DFT results

1. monoclinic Ta3W2 (C2/m, No. 12): GGA-PBEsol (remark: without LO-TO splitting) ω_max(Γ) 201 cm-1
2. rhombohedral ordered Mg0.875Zn0.125O (R-3m, No. 166): GGA-PBEsol mean atomic volume 9.4 A^3/atom
3. orthorhombic IrCo5Ni (Cmmm, No. 65), +2% biaxial strain in the (100) plane: r²SCAN DOS within ~0.4 eV of E_F 0.921 states/eV per atom, spin polarization near the Fermi level -51.40 %, largest on-site spin moment 2.026 Bohr magnetons
4. triclinic C18H10Cl2O2S2 (P-1, No. 2), at 4 GPa: r2SCAN+D3(BJ) (remark: doubtful) m_h* (harmonic average over directions) 2.755 m₀
5. tetragonal ordered Nb3Al0.5Ga0.5 (P-4m2, No. 115): GGA-PBEsol DOS within ~0.4 eV of E_F 1.227 states/eV per atom
6. hexagonal Cd4Pd2GaAl (P-6m2, No. 187), +2.4% biaxial strain in the (0001) plane: GGA-PBEsol DOS within ~0.2 eV of E_F 0.251 states/eV per atom, mean in-plane stress (negative in compression) 4.792 GPa
7. orthorhombic MgHf4N5 (Immm, No. 71): r2SCAN+SOC DOS within ~0.2 eV of E_F 0.209 states/eV per atom
8. rhombohedral Ru3Co2Ga5 (R-3m, No. 166), on the lattice of Ru3Co2Al5: PBEsol+DMFT largest persistent d-electron local moment in the paramagnet 0.162 Bohr magnetons, highest instantaneous on-site magnetic moment of the d electrons 1.416 Bohr magnetons, mass enhancement m*/m 1.298
9. trigonal In4Ga2P5As (P3m1, No. 156), +3% uniaxial strain along [1-100]: evGW0@r2SCAN calculated direct band gap 0.816 eV
10. orthorhombic LaWO4 (Cmmm, No. 65): HSE formation energy per atom -2.48 eV atom⁻¹
11. trigonal Cd7BeS6Se2 (P3m1, No. 156), -1% biaxial strain in the (11-20) plane: r²SCAN m_h* (harmonic average over directions) 0.479 m₀, E_strain 1.416 meV per atom, mean in-plane stress (negative in compression) -0.797 GPa
12. MoZrTi2O8 (P422), at 3 GPa: r²SCAN net magnetic moment μ 0.17 μB/atom
13. Hf4Si2CP (P-3m1): r²SCAN B_0 152 GPa
14. triclinic ZnCdGe2As4 (P1, No. 1): HSE (remark: doubtful: it includes the strain energy of another functional's geometry) formation energy per atom -0.19 eV atom⁻¹
15. rhombohedral LaSn2NbO6 (R-3, No. 148): PBE0@PBE calculated direct band gap 4.555 eV
16. rhombohedral Ti3S5Se (R3, No. 146): DFT-LDA DOS within ~0.2 eV of E_F 0.202 states/eV per atom